Calculated properties

Calculations on Ni substituting for Cu in CuCr2O4 in I41/amd (1 in 4) with r2SCAN yield a mean distance from the doped site to its 4 nearest neighbours of 1.954 Å and a change in volume per atom of -0.195 %.
Calculations on a Nb dopant on a Cu site (NbCu) in LTO lanthanum cuprate (1 in every 4 substituted) with r2SCAN yield a mean distance from the doped site to its 4 nearest neighbours of 1.979 Å and a change in volume per atom of 12.09 %.
Calculations on a Sn dopant on a C site (SnC) (site 3 of 3) in moissanite-6H (silicon carbide) (1 in every 24 substituted) with r2SCAN (remark: doubtful: the cell, or its vacuum, may be too small for this result) yield a mean distance from the doped site to its 4 nearest neighbours of 2.376 Å.
With HSE06, we obtain for a Pt dopant on a Si site (PtSi) in magnesium orthosilicate (Mg2SiO4) in P-3m1, No. 164 (1 in every 6 substituted) (remark: doubtful: a label or description may not fit the structure that was computed) a mean distance from the doped site to its 4 nearest neighbours of 2.006 Å.
With r2SCAN, we obtain for As substituting for Te in HgTe in F-43m (3.7% As) a mean distance from the doped site to its 4 nearest neighbours of 2.580 Å.
With PBEsol, we obtain for a Sb dopant on a Sn site (SbSn) in stannite-type Cu2HgSnTe4 (1 in every 4 substituted) a mean distance from the doped site to its 4 nearest neighbours of 2.860 Å and a change in volume per atom of 0.343 %.
With r2SCAN, we obtain for a Rh dopant on a Ge site (RhGe) in thortveitite-type indium germanate (1 in every 8 substituted) (remark: doubtful: a label or description may not fit the structure that was computed) a mean distance from the doped site to its 4 nearest neighbours of 1.901 Å.
Calculations on a Se dopant on a Sb site (SeSb) (site 1 of 4) in ordered In0.5Ga0.5As0.375Sb0.625 in Cm, No. 8 (dopant: Se, 20%) with r2SCAN yield a mean distance from the doped site to its 4 nearest neighbours of 2.687 Å and a change in volume per atom of -0.532 %.